Computed values

compound & symmetry & method & result \\
\hline
MgCaNa2Sb2 & Pmc2_1, No. 26 & r2SCAN+rVV10 & average volume of sodium atoms by Bader partitioning 10.9 Å³; average volume of calcium atoms by Bader partitioning 15.7 Å³; average volume of magnesium atoms by Bader partitioning 7.9 Å³; average volume of antimony atoms by Bader partitioning 60.0 Å³ \\
Ca2LaAu2 & P4/mbm & r2SCAN & average volume of calcium atoms by Bader partitioning 15.5 Å³; average volume of lanthanum atoms by Bader partitioning 33.6 Å³; average volume of gold atoms by Bader partitioning 37.6 Å³ \\
Cr2Zn2O7 & Cm, No. 8 & r2SCAN+U & average volume of zinc atoms by Bader partitioning 9.6 Å³; average volume of chromium atoms by Bader partitioning 7.3 Å³; average volume of oxygen atoms by Bader partitioning 14.1 Å³ \\
Mn5Ba6O16 & Cmce, No. 64 & r2SCAN+U & average volume of barium atoms by Bader partitioning 22.8 Å³; average volume of manganese atoms by Bader partitioning 6.6 Å³; average volume of oxygen atoms by Bader partitioning 13.0 Å³ \\
Sc6SiS5 & C2/m, No. 12 & r2SCAN & average volume of scandium atoms by Bader partitioning 10.9 Å³; average volume of silicon atoms by Bader partitioning 27.9 Å³; average volume of sulfur atoms by Bader partitioning 25.1 Å³ \\
Au3Pd2La & Imm2, No. 44 & r2SCAN & average volume of lanthanum atoms by Bader partitioning 19.6 Å³; average volume of palladium atoms by Bader partitioning 17.4 Å³; average volume of gold atoms by Bader partitioning 20.5 Å³ \\
In4Pd4Ba3 & I-43m, No. 217 & r2SCAN & average volume of barium atoms by Bader partitioning 29.1 Å³; average volume of palladium atoms by Bader partitioning 24.0 Å³; average volume of indium atoms by Bader partitioning 28.3 Å³ \\
RhAcSbO & P4/nmm, No. 129 & r2SCAN & average volume of actinium atoms by Bader partitioning 23.3 Å³; average volume of rhodium atoms by Bader partitioning 20.9 Å³; average volume of antimony atoms by Bader partitioning 27.5 Å³; average volume of oxygen atoms by Bader partitioning 14.7 Å³ \\
CoGe2 (cobalt digermanide) & Fm-3m, No. 225 & r2SCAN & average volume of cobalt atoms by Bader partitioning 12.4 Å³; average volume of germanium atoms by Bader partitioning 15.8 Å³ \\
Ba2MgZn7 & P-4m2 & r2SCAN & average volume of barium atoms by Bader partitioning 27.6 Å³; average volume of magnesium atoms by Bader partitioning 9.6 Å³; average volume of zinc atoms by Bader partitioning 23.4 Å³ \\
Sc2CuIn & P4/mmm & r2SCAN & average volume of scandium atoms by Bader partitioning 12.4 Å³; average volume of copper atoms by Bader partitioning 23.4 Å³; average volume of indium atoms by Bader partitioning 30.4 Å³ \\
AlCuNa2As2 & Ibam, No. 72 & r2SCAN & average volume of sodium atoms by Bader partitioning 9.8 Å³; average volume of copper atoms by Bader partitioning 15.3 Å³; average volume of aluminum atoms by Bader partitioning 6.8 Å³; average volume of arsenic atoms by Bader partitioning 37.8 Å³ \\